Sc4Ge4B3 (R3m) by r2SCAN → net magnetic moment μ 0.00 μB/atom
PbLi2O2 (P2_1/m) by r2SCAN → crystallographic density D_x 6.11 g cm⁻³, formation energy ΔE_cp relative to the most competing phases 33 meV/atom, cohesion energy 3.99 eV/atom
RuAsTe (P21/c) by r2SCAN → crystallographic density D_x 8.43 g cm⁻³, formation energy ΔE_cp relative to the most competing phases -50 meV/atom, cohesion energy 4.29 eV/atom; vs experiment: density 8.58 g/cm³ (arsenopyrite type, 298 K, X-ray density)
ThTl2Cl6 (P-3m1) by PBE → average volume per atom 36.4 Å^3/atom
Mo3BaSb3 (P6_3/m) by r2SCAN → average volume per atom 26.6 Å^3/atom
Ca3GaAs3 (Pnma) by r2SCAN+rVV10 → compression modulus 52 GPa
Ac2Cu2O5 (Pbam) by r2SCAN → crystallographic density D_x 9.13 g cm⁻³, formation energy ΔE_cp relative to the most competing phases -15 meV/atom, cohesion energy 5.60 eV/atom
Li2CuGaP2 (I-42d) by HSE06 → calculated E_g 1.51 eV
ZnCo2V (Fm-3m), double counting: fixed, kelvin: 600 by PBEsol+DMFT at 600 K with a fixed double counting, paramagnetic → E_g (DMFT, paramagnetic) 0.0 eV, DMFT quasiparticle mass enhancement m*/m_b 1.7, DMFT-calculated electronic heat capacity coefficient per f.u. 18.1 mJ/(mol K²), largest long-lived local moment of the paramagnet along a single axis from dynamical mean-field theory 0.4 μB, highest DMFT-calculated instantaneous local moment along the quantization axis 1.86 μB
MnTe2 (R-3m) by r2SCAN+rVV10 → E_f -0.36 eV/atom; vs experiment: MnTe2 (Pa-3): formation enthalpy -30 kcal/mol (298 K)
In2PdEu (Cmcm) by r2SCAN → maximum atomic magnetic moment μ_max 6.80 μB, magnetisation μ_0M 0.88 T, spin polarization ratio at the Fermi energy (absolute value) 43 %, lowest energy among non-FM spin configurations, referenced to FM 8 meV per magnetic atom
Ag4CuMg4Na (P4/m) by r2SCAN → average volume per atom 18.2 Å^3/atom
VOF2 (I4_1) by r2SCAN+U → average volume per atom 16.2 Å^3/atom
MgSiAsP (Pmc2_1) by r2SCAN+rVV10 → E_f -0.43 eV/atom
MnNbCl6 (R-3) by r2SCAN+U+rVV10 (remark: the magnetic order is undecided) → maximum atomic magnetic moment μ_max 4.45 μB, magnetisation μ_0M 0.00 T
Cu2CsF7 (Pmma) by r2SCAN → E_f -1.97 eV/atom
LaAgO2 (R-3m) by r2SCAN → E_f -2.37 eV/atom
Fe2Mn2Ba4O9 (C2) by r2SCAN → crystallographic density D_x 5.83 g cm⁻³, cohesion energy 5.25 eV/atom
ReNbO6 (R3) by r2SCAN+U → crystallographic density D_x 5.70 g cm⁻³, formation energy ΔE_cp relative to the most competing phases 12 meV/atom
MnMg3O4 (Pmmn) by r2SCAN+rVV10 → crystallographic density D_x 3.51 g cm⁻³, cohesion energy 5.21 eV/atom
Cr3Li4O8 (C2) by r2SCAN+U → maximum atomic magnetic moment μ_max 1.71 μB, magnetisation μ_0M 0.53 T, lowest energy among non-FM spin configurations, referenced to FM 2 meV per magnetic atom
ZrTa2B2C (Cmmm) by r2SCAN → E_f -0.86 eV/atom
ReTh2C3 (Immm) by r2SCAN → E_f -0.28 eV/atom
Na3Al(BO3)2 (P-3m1), start: r²SCAN by G0W0@r2SCAN → smallest direct quasiparticle gap from G0W0 on top of r2SCAN 6.24 eV, E_g,dir − E_g (G0W0 on r2SCAN) 0.00 eV